RPBE predicts that cubic Laves phase Al2Lu (space group Fd-3m) (remark: not checked against measurements) has a Sharvin conductance per unit area through the (001) plane of 0.524 ×10¹⁵ S/m², a Sharvin conductance per unit area through the (110) plane of 0.539 ×10¹⁵ S/m², a Sharvin conductance per unit area through the (111) plane of 0.545 ×10¹⁵ S/m² and a mean ballistic G/A, averaged over all planes of 0.537 ×10¹⁵ S/m². r2SCAN + SOC gives orthorhombic CaAg (space group Cmcm) (remark: not checked against measurements) a Sharvin conductance per unit area through the (001) plane of 0.633 ×10¹⁵ S/m², a Sharvin conductance per unit area through the (100) plane of 0.426 ×10¹⁵ S/m², a Sharvin conductance per unit area through the (010) plane of 0.489 ×10¹⁵ S/m², a Sharvin conductance per unit area through the (110) plane of 0.447 ×10¹⁵ S/m², a Sharvin conductance per unit area through the (101) plane of 0.579 ×10¹⁵ S/m² and a Sharvin conductance per unit area through the (011) plane of 0.625 ×10¹⁵ S/m². GGA-PBEsol gives orthorhombic Y3Cu4Si4 (space group Immm) (r2SCAN-optimized geometry with lattice parameters a < b < c) a Sharvin conductance per unit area through the (001) plane of 0.187 ×10¹⁵ S/m², a Sharvin conductance per unit area through the (100) plane of 0.307 ×10¹⁵ S/m², a Sharvin conductance per unit area through the (010) plane of 0.236 ×10¹⁵ S/m², a Sharvin conductance per unit area through the (110) plane of 0.309 ×10¹⁵ S/m², a Sharvin conductance per unit area through the (101) plane of 0.301 ×10¹⁵ S/m² and a Sharvin conductance per unit area through the (011) plane of 0.239 ×10¹⁵ S/m². r2SCAN + SOC gives hexagonal SrCuP (space group P6_3/mmc) (structure optimized with r2SCAN) (remark: its Fermi surface is small, so slight doping could change this greatly; it has a gap, or nearly one, in some functional, so may be no metal) a Sharvin conductance per unit area through the (0001) plane of 0.0120 ×10¹⁵ S/m², a Sharvin conductance per unit area through the (10-10) plane of 0.0257 ×10¹⁵ S/m², a Sharvin conductance per unit area through the (11-20) plane of 0.0256 ×10¹⁵ S/m² and a Sharvin conductance per unit area through the (10-11) plane of 0.0242 ×10¹⁵ S/m². LAK gives hexagonal TiPdGe (space group P-62m) (structure optimized with r2SCAN) a Sharvin conductance per unit area through the (0001) plane of 0.154 ×10¹⁵ S/m², a Sharvin conductance per unit area through the (10-10) plane of 0.119 ×10¹⁵ S/m², a Sharvin conductance per unit area through the (11-20) plane of 0.122 ×10¹⁵ S/m² and a Sharvin conductance per unit area through the (10-11) plane of 0.149 ×10¹⁵ S/m². r2SCAN + SOC predicts that Ca2Rh5B4 (space group Fmmm) (r2SCAN structure, axes a < b < c) has a Sharvin conductance per unit area through the (111) plane of 0.408 ×10¹⁵ S/m². HSE gives hexagonal LuRh3B2 (space group P6/mmm) (structure optimized with r2SCAN) a Sharvin conductance per unit area through the (0001) plane of 0.981 ×10¹⁵ S/m², a Sharvin conductance per unit area through the (10-10) plane of 0.317 ×10¹⁵ S/m², a Sharvin conductance per unit area through the (11-20) plane of 0.321 ×10¹⁵ S/m² and a Sharvin conductance per unit area through the (10-11) plane of 0.839 ×10¹⁵ S/m². r²SCAN gives ZrNiAl-type YPdAl (structure optimized with r2SCAN) a Sharvin conductance per unit area through the (0001) plane of 0.727 ×10¹⁵ S/m², a Sharvin conductance per unit area through the (10-10) plane of 0.413 ×10¹⁵ S/m², a Sharvin conductance per unit area through the (11-20) plane of 0.417 ×10¹⁵ S/m² and a Sharvin conductance per unit area through the (10-11) plane of 0.696 ×10¹⁵ S/m². r²SCAN predicts that tetragonal CaGaN (space group P4/nmm) (structure optimized with r2SCAN) has a Sharvin conductance per unit area through the (001) plane of 0.131 ×10¹⁵ S/m², a Sharvin conductance per unit area through the (100) plane of 0.351 ×10¹⁵ S/m², a Sharvin conductance per unit area through the (110) plane of 0.363 ×10¹⁵ S/m², a Sharvin conductance per unit area through the (101) plane of 0.320 ×10¹⁵ S/m² and a Sharvin conductance per unit area through the (111) plane of 0.347 ×10¹⁵ S/m². GGA-PBEsol predicts that orthorhombic LuPt (space group Pnma) (crystal structure from r²SCAN, cell edges b, c, a in order of increasing length) has a Sharvin conductance per unit area through the (111) plane of 0.507 ×10¹⁵ S/m². r2SCAN + SOC predicts that orthorhombic Rb2Zn5Sb4 (space group Cmcm) (structure optimized with r2SCAN, axes chosen so that c > a > b) (remark: without dispersion, so weakly bound layers or chains may lie too far apart; its Fermi surface is small, so slight doping could change this greatly; it has a gap, or nearly one, in some functional, so may be no metal) has a Sharvin conductance per unit area through the (001) plane of 0.0202 ×10¹⁵ S/m², a Sharvin conductance per unit area through the (100) plane of 0.0234 ×10¹⁵ S/m², a Sharvin conductance per unit area through the (010) plane of 0.0194 ×10¹⁵ S/m², a Sharvin conductance per unit area through the (110) plane of 0.0200 ×10¹⁵ S/m², a Sharvin conductance per unit area through the (101) plane of 0.0214 ×10¹⁵ S/m² and a Sharvin conductance per unit area through the (011) plane of 0.0191 ×10¹⁵ S/m². r²SCAN predicts that B2 ScZn (structure optimized with r2SCAN) has a Sharvin conductance per unit area through the (001) plane of 0.645 ×10¹⁵ S/m², a Sharvin conductance per unit area through the (110) plane of 0.727 ×10¹⁵ S/m² and a Sharvin conductance per unit area through the (111) plane of 0.741 ×10¹⁵ S/m².